Simulation summary

| compound | space group | system | theory | remark | result |
|---|---|---|---|---|---|
| Ca2O4Zr | #55 | Li on the Ca site, in the growth limit that most favours this defect | r2SCAN with HSE06 band edges | further charges may be stable | formation energy with the Fermi level at midgap 0.19 eV |
| zinc-blende CdTe | F-43m | Cl on Te's site next to a vacancy of Te | HSE06 | - | E_bind (> 0 is attractive) for Cl(Te)^+ + V(Te)^2+ → (Cl(Te)–V(Te))^3+ -0.51 eV |